r2SCAN+rVV10 gives CaPb3Mo2O10 in Pmm2 a formation energy of -1.98 eV/atom.

DFT-HSE06 predicts that LaSc2NO2 in P-3m1 (remark: doubtful: it includes the strain energy of another functional's geometry) has a formation energy of -2.70 eV/atom.

DFT-PBEsol gives Ga4MnO8Zn in F-43m a formation energy of -1.85 eV/atom.

DFT-HSE06 predicts that CaPd2Sn in P63/mmc (remark: doubtful: it includes the strain energy of another functional's geometry) has a formation energy of -0.87 eV/atom.

DFT-HSE06 predicts that Ru2Te3 in R-3 has a formation energy of -0.30 eV/atom.

SevenNet-0 (machine-learned potential) gives ordered BaPb3Se2.5S1.5 in I4/mmm a formation energy of -0.93 eV/atom.

r2SCAN+D3(BJ) predicts that Au2Mg7Pt2 in Imm2 (remark: doubtful: it includes the strain energy of another functional's geometry) has a formation energy of -0.64 eV/atom.

SOGGA predicts that Ge6Se8Sn in R-3 (remark: doubtful: it includes the strain energy of another functional's geometry) has a formation energy of -0.19 eV/atom.

DFT-r2SCAN gives LaLi4O8Sb3 in I4mm a formation energy of -1.94 eV/atom.

PET-MAD-S 1.6 (machine-learned potential) gives BaAuGe2 in Cmcm a formation energy of -0.58 eV/atom.

MACE-MPA-0 (machine-learned potential) predicts that CoIr2 in C2/m has a formation energy of 0.02 eV/atom.

DFT-r2SCAN predicts that Li3PS4 in I-42m has a formation energy of -1.10 eV/atom.